DFT results

r2SCAN+rVV10 run on PbBaS2 (Amm2, no. 38) finished: maximum eigenvalue of the hole effective-mass tensor = 0.98 m_0, energy separation between the highest and second-highest valence bands at the VBM k-point = 0.28 eV, minimum energy spacing between the highest and second-highest valence bands near the band edge = 0.15 eV, energy separation between the VBM and the opposite-spin valence band edge = 0.00 eV
r2SCAN run on B2AsP (Pna2_1, no. 33) finished: calculated energy gap = 1.33 eV